1. BaAl4Te7 (Pmn21), gap: HSE06, wavelength: 450, thickness: 500: r2SCAN+rVV10 with independent particles and HSE06's gap, where absorption reaches 1 per μm (remark: 0.43 eV above the gap) photon energy at α = 1 × 10⁴ cm⁻¹ 2.63 eV
2. europium(II) sulfate (EuSO4) (I4_1/a, No. 88), gap: HSE06, wavelength: 589, thickness: 500: r2SCAN with independent particles and HSE06's gap, where absorption reaches 1 per μm photon energy at α = 1 × 10⁴ cm⁻¹ 4.44 eV
3. Li2ZnSiS4 (Pc, No. 7), gap: HSE06, wavelength: 1030, thickness: 500: r2SCAN+rVV10 with independent particles and HSE06's gap, where absorption reaches 1 per μm photon energy at α = 1 × 10⁴ cm⁻¹ 5.04 eV
4. potassium vanadium molybdenum oxide KVMoO6 (Pnma, No. 62), gap: own, wavelength: 589, thickness: 500: r2SCAN with independent particles and r2SCAN's gap, where absorption reaches 1 per μm photon energy at α = 1 × 10⁴ cm⁻¹ 3.27 eV
5. cesium sodium indium hydride Cs2NaInH6 (Fm-3m, No. 225), gap: G0W0, wavelength: 589, thickness: 500: r2SCAN with independent particles and G0W0's gap, where absorption reaches 1 per μm (remark: by direct transitions alone, 1.73 eV above the indirect gap) photon energy at α = 1 × 10⁴ cm⁻¹ 5.00 eV
6. lithium tantalum molybdenum oxide LiTaMoO6 (P2_12_12, No. 18), gap: HSE06, wavelength: 589, thickness: 500: r2SCAN+rVV10 with independent particles and HSE06's gap, where absorption reaches 1 per μm photon energy at α = 1 × 10⁴ cm⁻¹ 4.91 eV
7. potassium actinium tin oxide KAcSn2O6 (I-42m, No. 121), gap: HSE06, wavelength: 589, thickness: 500: r2SCAN+rVV10 with independent particles and HSE06's gap, where absorption reaches 1 per μm (remark: by direct transitions alone, 0.63 eV above the indirect gap) photon energy at α = 1 × 10⁴ cm⁻¹ 3.82 eV
8. Bi2CdS4 (C2/m), gap: own, wavelength: 589, thickness: 500: r2SCAN+rVV10 with independent particles and r2SCAN+rVV10's gap, where absorption reaches 1 per μm (remark: by direct transitions alone, 0.35 eV above the indirect gap) photon energy at α = 1 × 10⁴ cm⁻¹ 1.97 eV